Computed values

SiO₂–B₂O₃ glass (90.1 mol% SiO₂, 9.9 mol% B₂O₃) / r2SCAN+rVV10 (remark: a learned potential made the glass) / mass density ρ_m 2.126 g/cm^3 / Young's modulus E 55.777 GPa / mean cationic coordination number ⟨CN⟩ 3.814 / average nearest-neighbor bond length 1.583 Å / formation energy -2.897 eV/atom
Y₀.₇Al₀.₁₁Zr₀.₁Hf₀.₀₉O₁.₃₂N₀.₁₈ glass / r2SCAN+rVV10 (remark: a learned potential made the glass) / dens. 5.40 g/cm^3
non-crystalline Fe₅₇Co₃₀Ta₁₃ (at.%) / DFT (r2SCAN) (remark: a learned potential made the glass) / mass density ρ_m 9.732 g/cm^3 / mean coordination 12.705 / average nearest-neighbor bond length 2.617 Å / formation energy 0.084 eV/atom
amorphous Si oxynitride with 66% N / r2SCAN+rVV10 (remark: a learned potential made the glass) / dens. 2.91 g/cm^3
Ge₂₀Sb₂₆Se₅₄ glass (at.%) / r2SCAN+rVV10 (remark: a learned potential made the glass) / dens. 4.99 g/cm^3
Ge₁₇Sb₃₄Se₄₉ glass (at.%) / r2SCAN+rVV10 (remark: a learned potential made the glass) / dens. 5.18 g/cm^3
amorphous Fe80P20 / DFT (r2SCAN) (remark: a learned potential made the glass) / mass density ρ_m 7.114 g/cm^3 / mean coordination 12.2 / average nearest-neighbor bond length 2.570 Å / formation energy -0.102 eV/atom
Nb₂O₅–TiO₂–La₂O₃ glass (29.9 mol% Nb₂O₅, 50.7 mol% TiO₂, 19.4 mol% La₂O₃) / r2SCAN+rVV10 (remark: a learned potential made the glass) / mass density ρ_m 4.834 g/cm^3 / Young's modulus E 79.439 GPa / mean cationic coordination number ⟨CN⟩ 6.171 / average nearest-neighbor bond length 2.144 Å / formation energy -3.266 eV/atom
Ge₁₆Sb₁₉Te₂₂Se₄₃ glass (at.%) / r2SCAN+rVV10 (remark: a learned potential made the glass) / dens. 5.00 g/cm^3
ZnO–Ga₂O₃–GeO₂ glass (72.2 mol% ZnO, 11.1 mol% Ga₂O₃, 16.7 mol% GeO₂) / r2SCAN+rVV10 (remark: a learned potential made the glass) / dens. 5.30 g/cm^3
amorphous Hf70La23Si7 oxynitride with 43% N / r2SCAN+rVV10 (remark: a learned potential made the glass) / dens. 8.54 g/cm^3
B₂O₃–Na₂O–SiO₂–GeO₂ glass (34.3 mol% B₂O₃, 14.9 mol% Na₂O, 29.9 mol% SiO₂, 20.9 mol% GeO₂) / r2SCAN+rVV10 (remark: a learned potential made the glass) / mass density ρ_m 2.507 g/cm^3 / Young's modulus E 34.311 GPa / mean cationic coordination number ⟨CN⟩ 3.958 / average nearest-neighbor bond length 1.787 Å / formation energy -2.451 eV/atom
amorphous Ta40W40Si10C10 / DFT (r2SCAN) (remark: a learned potential made the glass) / dens. 15.7 g/cm^3
amorphous La61Al29Ba10 oxide / r2SCAN+rVV10 (remark: a learned potential made the glass) / dens. 5.44 g/cm^3
amorphous Ta69Zr31 oxide / r2SCAN+rVV10 (remark: a learned potential made the glass) / dens. 7.03 g/cm^3
La₂O₃–Nb₂O₅ glass (50 mol% La₂O₃, 50 mol% Nb₂O₅) / r2SCAN+rVV10 (remark: a learned potential made the glass) / dens. 5.49 g/cm^3
Ga₈As₂₇Se₆₅ glass (at.%) / a learned potential / ρ_mass 4.334 g/cm^3 / number density n 33.839 atoms/nm³ / mean coordination number ⟨r⟩ 2.472
amorphous Hf46La39Ta15 oxide / r2SCAN+rVV10 (remark: a learned potential made the glass) / mass density ρ_m 7.912 g/cm^3 / Young's modulus E 106.242 GPa / mean cationic coordination number ⟨CN⟩ 6.551 / average nearest-neighbor bond length 2.263 Å / formation energy -3.665 eV/atom
Ge₁₁As₁₈Se₂₉S₄₂ glass (at.%) / r2SCAN+rVV10 (remark: a learned potential made the glass) / mass density ρ_m 3.371 g/cm^3 / Young's modulus E 12.368 GPa / mean coordination 2.403 / average nearest-neighbor bond length 2.296 Å / formation energy -0.091 eV/atom
amorphous Hf42Ti31Al15Zr12 oxide / r2SCAN+rVV10 (remark: a learned potential made the glass) / dens. 6.50 g/cm^3
SiO₂–Al₂O₃ glass (87 mol% SiO₂, 13 mol% Al₂O₃) / r2SCAN+rVV10 (remark: a learned potential made the glass) / mass density ρ_m 2.350 g/cm^3 / Young's modulus E 74.152 GPa / mean cationic coordination number ⟨CN⟩ 4.010 / average nearest-neighbor bond length 1.648 Å / formation energy -2.984 eV/atom
GeO₂–PbO glass (78 mol% GeO₂, 22 mol% PbO) / r2SCAN+rVV10 (remark: a learned potential made the glass) / mass density ρ_m 5.008 g/cm^3 / Young's modulus E 39.659 GPa / mean cationic coordination number ⟨CN⟩ 4.421 / average nearest-neighbor bond length 1.976 Å / formation energy -1.676 eV/atom
amorphous Si95Al5 oxynitride with 52% N / r2SCAN+rVV10 (remark: a learned potential made the glass) / dens. 2.75 g/cm^3
Si₀.₇₄Al₀.₂₁Ti₀.₀₅O₁.₄₅N₀.₃ glass / a learned potential / ρ_mass 2.503 g/cm^3 / number density n 73.675 atoms/nm³ / mean cationic coordination number 4.054
HfO₂–La₂O₃–SiO₂ glass (84.6 mol% HfO₂, 9.9 mol% La₂O₃, 5.5 mol% SiO₂) / r2SCAN+rVV10 (remark: a learned potential made the glass) / dens. 8.60 g/cm^3
Ge₂₅Si₃₂Se₄₃ glass (at.%) / r2SCAN+rVV10 (remark: a learned potential made the glass) / mass density ρ_m 3.900 g/cm^3 / Young's modulus E 39.472 GPa / mean coordination 3.137 / average nearest-neighbor bond length 2.383 Å / formation energy -0.144 eV/atom
Si₁₂Te₈₂Se₆ glass (at.%) / r2SCAN+rVV10 (remark: a learned potential made the glass) / dens. 5.20 g/cm^3
SiO₂–BaO–TiO₂ glass (50 mol% SiO₂, 33 mol% BaO, 17 mol% TiO₂) / r2SCAN+rVV10 (remark: a learned potential made the glass) / dens. 3.86 g/cm^3
SiO₂–B₂O₃–Al₂O₃–GeO₂ glass (39.2 mol% SiO₂, 18.2 mol% B₂O₃, 16.9 mol% Al₂O₃, 25.7 mol% GeO₂) / r2SCAN+rVV10 (remark: a learned potential made the glass) / mass density ρ_m 2.711 g/cm^3 / Young's modulus E 61.983 GPa / mean cationic coordination number ⟨CN⟩ 3.848 / average nearest-neighbor bond length 1.639 Å / formation energy -2.619 eV/atom
TiO₂-ZrO₂ glass (molar ratio 71:29) / r2SCAN+rVV10 (remark: a learned potential made the glass) / dens. 4.43 g/cm^3
SiO₂–Al₂O₃–SrO glass (82.6 mol% SiO₂, 8.7 mol% Al₂O₃, 8.7 mol% SrO) / r2SCAN+rVV10 (remark: a learned potential made the glass) / mass density ρ_m 2.465 g/cm^3 / Young's modulus E 69.876 GPa / mean cationic coordination number ⟨CN⟩ 4.202 / average nearest-neighbor bond length 1.768 Å / formation energy -3.029 eV/atom
amorphous Si71La29 oxide / a learned potential / ρ_mass 3.465 g/cm^3 / number density n 66.283 atoms/nm³ / mean cationic coordination number 4.839